First-principles data

a-In–Ga–Zn–O with cation ratio In:Ga:Zn = 1:2:1, In atom (bonded to 5 O; 3.96 Å from the defect) at an O vacancy (charge 0; the missing O was bonded to 1 In, 2 Ga and 1 Zn; nearest metals Ga at 1.6 Å, In at 1.7 Å, Ga at 2.5 Å, Zn at 2.6 Å and In at 3.8 Å) by r2SCAN (remark: not checked against measurements; a learned potential made the glass; with the core hole its sign may differ) → initial-state In 1s binding-energy shift (relative to its element's mean in the defect-free film) -0.01 eV, initial-state In 1s binding-energy shift (relative to the same atom without the defect) -0.04 eV
a-In–Ga–Zn–O with cation ratio In:Ga:Zn = 5:1:6, In atom (bonded to 5 O; 2.82 Å from the defect) at interstitial H (charge +1; as a hydroxyl; nearest metals In at 2.6 Å, In at 2.6 Å, In at 2.7 Å, In at 2.8 Å and Zn at 3.5 Å) by r2SCAN (remark: not checked against measurements; a learned potential made the glass; includes a lasting rearrangement of the glass; without the cell's charged background, about 0.2 eV higher per unit of positive charge; with the core hole its sign may differ) → initial-state In 1s binding-energy shift (relative to its element's mean in the defect-free film) 0.13 eV, initial-state In 1s binding-energy shift (relative to the same atom without the defect) -0.06 eV